Simulation summary

We ran rev-vdW-DF2 on the reaction 2 MoOCl4(g) + 7 SiH2I2(g) → MoSi2(s) + MoO2Cl2(g) + 3/2 SiCl4(g) + 7/2 SiI4(g) + 7 H2(g) (remark: this method missed its lab check, putting depositions too far uphill) and found that its electronic energy change of the reaction, ΔE is -5.44 eV, its ΔG$_{rxn}$ (200 °C, each gas at 1 bar) is -6.95 eV, its ΔG$_{rxn}$ (300 °C, each gas at 1 bar) is -7.22 eV and its ΔG$_{rxn}$ (400 °C, each gas at 1 bar) is -7.50 eV.
When the reaction RuCl2(CO)3(g) + 4 [AlH(CH3)2]2(g) → RuAl6(s) + 2 AlCl(g) + 3 CO(g) + 4 H2(g) + 16 CH3(g) is calculated with r2SCAN+rVV10//rev-vdW-DF2 (remark: this method missed its lab check, putting depositions too far uphill), the electronic energy change of the reaction, ΔE is 30.44 eV, the ΔG$_{rxn}$ (200 °C, each gas at 1 bar) is 15.61 eV, the ΔG$_{rxn}$ (300 °C, each gas at 1 bar) is 12.92 eV and the ΔG$_{rxn}$ (400 °C, each gas at 1 bar) is 10.25 eV.
We ran RPBE//rev-vdW-DF2 on the reaction Ru(chd)(CO)3(g) + 3 N2O(g) → Ru(s) + C6H6(g) + 3 CO2(g) + H2(g) + 3 N2(g) (chd: 1,3-cyclohexadiene) (remark: this method missed its lab check, putting depositions too far uphill) and found that its electronic energy change of the reaction, ΔE is -8.20 eV, its ΔG$_{rxn}$ (200 °C, each gas at 1 bar) is -10.99 eV, its ΔG$_{rxn}$ (300 °C, each gas at 1 bar) is -11.50 eV and its ΔG$_{rxn}$ (400 °C, each gas at 1 bar) is -12.01 eV.
When the reaction MoO2Cl2(g) + 3/2 HCHO(g) → Mo(s) + 3/2 CO2(g) + 2 HCl(g) + 1/2 H2O(g) is calculated with r2SCAN+rVV10//rev-vdW-DF2 (remark: this method missed its lab check, putting depositions too far uphill), the electronic energy change of the reaction, ΔE is -0.11 eV, the ΔG$_{rxn}$ (200 °C, each gas at 1 bar) is -0.93 eV, the ΔG$_{rxn}$ (300 °C, each gas at 1 bar) is -1.08 eV and the ΔG$_{rxn}$ (400 °C, each gas at 1 bar) is -1.24 eV.
When the reaction 1/3 Al(C2H5)3(g) + IrCl(CO)3(g) → Ir(s) + 1/3 AlCl3(g) + 1/2 C2H4(g) + 1/2 C2H6(g) + 3 CO(g) is calculated with r2SCAN+rVV10//rev-vdW-DF2 (remark: this method missed its lab check, putting depositions too far uphill), the electronic energy change of the reaction, ΔE is 1.06 eV, the ΔG$_{rxn}$ (200 °C, each gas at 1 bar) is -1.01 eV, the ΔG$_{rxn}$ (300 °C, each gas at 1 bar) is -1.41 eV and the ΔG$_{rxn}$ (400 °C, each gas at 1 bar) is -1.80 eV.
We ran r2SCAN+rVV10//rev-vdW-DF2 on the reaction Ni(iPr-dad)2(g) + Si2H6(g) → NiSi2(s) + iPr-dad(g) + CH3CHCH2(g) + CH2CCH2(g) + 2 HCN(g) + 5 H2(g) (iPr-dad: 1,4-diisopropyl-1,4-diazabutadiene) (remark: this method missed its lab check, putting depositions too far uphill) and found that its electronic energy change of the reaction, ΔE is 5.50 eV, its ΔG$_{rxn}$ (200 °C, each gas at 1 bar) is -1.04 eV, its ΔG$_{rxn}$ (300 °C, each gas at 1 bar) is -2.21 eV and its ΔG$_{rxn}$ (400 °C, each gas at 1 bar) is -3.38 eV.
When the reaction Rh(EtCp)(chd)(g) + 39/2 O3(g) → Rh(s) + C6H6(g) + 7 CO2(g) + 39/2 O2(g) + 11/2 H2O(g) (chd: 1,3-cyclohexadiene) is calculated with optB88-vdW//rev-vdW-DF2 (remark: this method missed its lab check, putting depositions too far uphill), the electronic energy change of the reaction, ΔE is -67.44 eV, the ΔG$_{rxn}$ (200 °C, each gas at 1 bar) is -75.85 eV, the ΔG$_{rxn}$ (300 °C, each gas at 1 bar) is -77.67 eV and the ΔG$_{rxn}$ (400 °C, each gas at 1 bar) is -79.44 eV.
We ran r2SCAN+rVV10//rev-vdW-DF2 on the reaction 1/2 [NiCl2]2(g) + 1/2 Si3H8(g) → NiSi(s) + 1/2 SiCl4(g) + 2 H2(g) (remark: this method missed its lab check, putting depositions too far uphill) and found that its electronic energy change of the reaction, ΔE is -3.42 eV, its ΔG$_{rxn}$ (200 °C, each gas at 1 bar) is -3.92 eV, its ΔG$_{rxn}$ (300 °C, each gas at 1 bar) is -4.01 eV and its ΔG$_{rxn}$ (400 °C, each gas at 1 bar) is -4.10 eV.
When the reaction Co(acac)2(g) + 2 SiH3N(CH3)2(g) → CoSi2(s) + 4 C2H2(g) + 2 HCN(g) + 4 CO(g) + 11 H2(g) (acac: acetylacetonate) is calculated with optB88-vdW//rev-vdW-DF2 (remark: this method missed its lab check, putting depositions too far uphill), the electronic energy change of the reaction, ΔE is 18.86 eV, the ΔG$_{rxn}$ (200 °C, each gas at 1 bar) is 4.42 eV, the ΔG$_{rxn}$ (300 °C, each gas at 1 bar) is 1.95 eV and the ΔG$_{rxn}$ (400 °C, each gas at 1 bar) is -0.55 eV.